DFT results

compound; system; functional; remark; result
antiparallel bilayer of MgCl2 on GaS midway between AbbA BaC and AbbA CbA stacking; stacking listed bottom to top, anions in uppercase, layers strained to a common in-plane lattice constant; HSE06-D3(BJ) on r²SCAN+rVV10 geometries; "not checked against measurements; sensitive to the layer spacing, which this method didn't relax"; ΔE_stack w.r.t. AbbA BaC 12.79 meV per unit cell
PtSSe (Se-Pt-S from the bottom) on GaS bilayer with the GaS layer on AbbA and the PtSSe layer on AcB sites; stacking listed bottom to top, anions in uppercase, layers strained to a common in-plane lattice constant; r²SCAN+rVV10; not checked against measurements; "ΔE_stack w.r.t. AbbA BaC 66.73 meV per unit cell; vertical separation between the closest atomic planes of neighboring layers 3.847 Å; electrostatic potential jump from the vacuum below to the vacuum above -782.1 mV"